DFT results

Ta3Mo3C4 [P3m1] was studied in RPBE, where its calculated band gap equals 0.0 eV.

trigonal ordered ZrS1.5Se0.5 [P3m1] was studied in vdW-DF-cx, where its calculated band gap equals 0.0 eV.